DFT results

PBE0 gives Rb6Te5Se in P31m, No. 157 (remark: doubtful: it includes the strain energy of another functional's geometry) an energy of mixing from RbSe and RbTe in the P-62m structure of 2.428 meV/atom. HSE predicts that Rb6TeSe5 in P31m, No. 157 (remark: doubtful: the cell and its end members may not have kept one structure) has an energy of mixing from RbSe and RbTe in the P-62m structure of 5.186 meV/atom.